{"formula": "unsupported (101) nanosheet comprising 8 cationic layers of orthorhombic Pca21-HfO2", "case": "polar axis c, in-plane lattice relaxed, with areas as cut, with 1 × (OH⁻ added on the positive face and H⁺ added on the negative face) per 36 Å² cell", "xc": "PBEsol on r²SCAN+rVV10 geometries", "remark": "not checked against measurements; sensitive to the arrangement of H", "E_vac at the face with positive polarisation charge referenced to E_vac at the face with negative polarisation charge [eV]": 0.00}
{"formula": "unsupported (100) nanosheet comprising 6 cationic layers of orthorhombic Pca21-Hf0.5Zr0.5O2", "case": "spontaneous polarization along c, Hf/Zr/Hf/Zr plane sequence, top and bottom surfaces each with 2 HF added per 26 Å²", "xc": "HSE06 on r²SCAN+rVV10 geometries", "remark": "not checked against measurements; sensitive to the arrangement of H", "E_vac at the face with positive polarisation charge referenced to E_vac at the face with negative polarisation charge [eV]": -0.20, "IP − IP_bare (each from the bulk valence band edge and averaged over both faces) [eV]": -0.23}